First-principles data

Crystal, Space group, Case, Method, Remark, Result
AuPd₂Ni₂, Pmmm, 1/1 SL, PBEsol, -, density of electronic states g(E) within roughly 0.4 eV on either side of the Fermi level 1.394 states/eV per atom; near-EF spin polarization -51.86 %; largest on-site spin moment 0.813 μB
GaInO2, R-3m, -, LDA, -, density of electronic states g(E) within roughly 0.4 eV on either side of the Fermi level 0.139 states/eV per atom
CuIrZr₄, P4/mmm, -, r2SCAN, -, density of electronic states g(E) within roughly 0.4 eV on either side of the Fermi level 0.703 states/eV per atom
GaMnSm, P4/nmm, -, PBEsol, -, density of electronic states g(E) within roughly 0.4 eV on either side of the Fermi level 3.125 states/eV per atom; near-EF spin polarization 70.58 %; largest on-site spin moment 5.497 μB
ordered Ta₀.₅Nb₀.₅Pd, Pmma, 1/1 SL, PBEsol, -, density of electronic states g(E) within roughly 0.4 eV on either side of the Fermi level 0.713 states/eV per atom; G_Hill 52.81 GPa; VRH Young's modulus 146.6 GPa; isotropic Poisson ratio (VRH) 0.388; longitudinal sound speed in the polycrystalline material 4.796 km/s; isotropic aggregate VS 2.055 km/s
Co₂TiTa, P4/mmm, 1/1 SL, WC, -, density of electronic states g(E) within roughly 0.4 eV on either side of the Fermi level 1.256 states/eV per atom; near-EF spin polarization 4.75 %; largest on-site spin moment 0.939 μB
GaPd₂Ba, R3̄m, -, optPBE-vdW, -, density of electronic states g(E) within roughly 0.4 eV on either side of the Fermi level 0.469 states/eV per atom
NiSnSb2, P3m1, -, HSE06, -, density of electronic states g(E) within roughly 0.4 eV on either side of the Fermi level 0.374 states/eV per atom
AuPd, Pm3̄m, 1/1 SL, HSE06, "doubtful: the average over energy may be far from the value at the Fermi level itself, and can even change the other way", density of electronic states g(E) within roughly 0.4 eV on either side of the Fermi level 0.496 states/eV per atom
InHfN₂, P4/nmm, 4/4 SL, HSE06, -, density of electronic states g(E) within roughly 0.4 eV on either side of the Fermi level 0.172 states/eV per atom
CVMo, P3m1, 1/1 SL, PBEsol, -, density of electronic states g(E) within roughly 0.4 eV on either side of the Fermi level 0.489 states/eV per atom
Ba3PtPd8, R-3m, -, HSE06, -, density of electronic states g(E) within roughly 0.4 eV on either side of the Fermi level 0.484 states/eV per atom
Bi₂PbZn, P4/mmm, -, HSE06, -, density of electronic states g(E) within roughly 0.4 eV on either side of the Fermi level 0.455 states/eV per atom
PtNiPd₂Si₂, P4̄m2, 1/1 SL, AM05, -, density of electronic states g(E) within roughly 0.4 eV on either side of the Fermi level 0.204 states/eV per atom
NiLi₄, I4/mmm, -, r2SCAN, "doubtful: the average over energy may be far from the value at the Fermi level itself, and can even change the other way", density of electronic states g(E) within roughly 0.4 eV on either side of the Fermi level 0.593 states/eV per atom
Ir₃Fe, Pm3̄m, -, r2SCAN+SOC, not the ground state; doubtful, density of electronic states g(E) within roughly 0.4 eV on either side of the Fermi level 1.093 states/eV per atom